Calculated properties

Within r2SCAN, CdPbZr4C2 in P-6m2, No. 187 is found to have a formation energy of -0.76 eV/atom.
Within r2SCAN, Li2AgAsTe4 in I-42m, No. 121 is found to have a formation energy of -0.39 eV/atom.
MnMoPtNi in Pmmm was studied in WC (remark: doubtful: it includes the strain energy of another functional's geometry), where its formation energy equals -0.14 eV/atom.
AlAgSeSO8 in C2/m, No. 12 (ordered, space group C2/m, 0% unlike pairs) was studied in PBEsol, where its formation energy equals -1.37 eV/atom.
Within PET-OMat-S (machine-learned potential), Ni3FeS4 in P-43m, No. 215 is found to have a formation energy of -0.42 eV/atom.
Within r2SCAN, PdNiCo2 in P21/m, No. 11 (remark: doubtful: it includes the strain energy of another functional's geometry) is found to have a formation energy of 0.06 eV/atom.
Bi3Ba7S2 in I4/mmm, No. 139 was studied in r2SCAN, where its formation energy equals -1.43 eV/atom.
Within LDA, ordered Sr0.75Ca0.25O in Cmmm, No. 65 (remark: doubtful: it includes the strain energy of another functional's geometry) is found to have a formation energy of -3.13 eV/atom.
ordered Hf0.25Ti0.25Zr0.5Se0.5Te1.5 in P1, No. 1 was studied in LDA (remark: doubtful: it includes the strain energy of another functional's geometry), where its formation energy equals -0.91 eV/atom.
Within PBEsol, AlAgIrNb in P42/mmc, No. 131 is found to have a formation energy of -0.19 eV/atom.
Within PBEsol, Co2Hf3Ge4 in C2/m is found to have a formation energy of -0.61 eV/atom.
Within r2SCAN, Bi4Ba5 in Cmce, No. 64 is found to have a formation energy of -1.18 eV/atom.
Within LAK, Al4BP5 in I-4m2, No. 119 is found to have a formation energy of -0.54 eV/atom.
Al2Ga2BAs5 in R3m, No. 160 was studied in HSE06 (remark: doubtful: it includes the strain energy of another functional's geometry), where its formation energy equals -0.33 eV/atom.
Within AM05, Ni2HfAs2 in I4/mmm, No. 139 is found to have a formation energy of -0.49 eV/atom.
Within BEEF-vdW, Bi3InSTe5 in Cm, No. 8 is found to have a formation energy of -0.28 eV/atom.
PdSrO3 in P63/mmc, No. 194 was studied in HSE06, where its formation energy equals -1.37 eV/atom.
Within r2SCAN, ordered K1.75Li1.25SbO4 in P2, No. 3 is found to have a formation energy of -1.76 eV/atom.
Within r2SCAN+D3(BJ), C6H8N2O2 in P21/c, No. 14 is found to have a formation energy of -0.14 eV/atom.
Within vdW-DF2, HfSr2SbO6 in P21/c, No. 14 (remark: doubtful: it includes the strain energy of another functional's geometry) is found to have a formation energy of -2.90 eV/atom.
In3Cu4Ni4Pd in P3m1, No. 156 was studied in PET-OMat-S (machine-learned potential), where its formation energy equals -0.02 eV/atom.
Within AM05, Sn3Ge3Se5Te in P4mm, No. 99 is found to have a formation energy of -0.29 eV/atom.
ZrMo4STe9 in Cm, No. 8 was studied in HSE06 (remark: doubtful: it includes the strain energy of another functional's geometry), where its formation energy equals -0.45 eV/atom.
Within HSE06, TlInSn2Bi2 in Cm (remark: doubtful: it includes the strain energy of another functional's geometry) is found to have a formation energy of 0.11 eV/atom.
Within PBEsol, Cd4AsSe2I in Ama2, No. 40 is found to have a formation energy of -0.42 eV/atom.
ordered Hf0.5Ti0.5AuCuIn in I-4, No. 82 was studied in BEEF-vdW, where its formation energy equals -0.09 eV/atom.
Within r2SCAN, PdCo2Fe9 in P4/mmm, No. 123 is found to have a formation energy of -0.09 eV/atom.
Within PBEsol, InCuHf in P-62m, No. 189 is found to have a formation energy of -0.20 eV/atom.
TiCaBr5 in C2/c, No. 15 was studied in PBEsol, where its formation energy equals -1.62 eV/atom.
Within RPA@PBEsol, CoMn5 in Pmmm, No. 47 (remark: doubtful: it includes the strain energy of another functional's geometry) is found to have a formation energy of 0.14 eV/atom.
Al3B3Sb4As2 in P3m1 was studied in LDA (remark: doubtful: it includes the strain energy of another functional's geometry), where its formation energy equals 0.23 eV/atom.
Within MACE-MPA-0 (machine-learned potential), Ni7Fe5 in Cmmm, No. 65 is found to have a formation energy of -0.03 eV/atom.